According to ωB97X-D3(BJ), the transition state of the gas-phase protolysis NbH3Cp2 + CH3OH → NbH2(CH3O)Cp2 + H2 (via the spin-singlet route) has an interatomic distance R(Nb-H) of the cleaving bond of 2.17 Å, a breaking-bond Nb-H MBO of 0.37, an interatomic distance R(H-O) of the cleaving bond of 1.37 Å, a breaking-bond H-O MBO of 0.23, a bond-forming Nb···O distance of 2.32 Å and a MBO of the forming Nb–O bond of 0.46.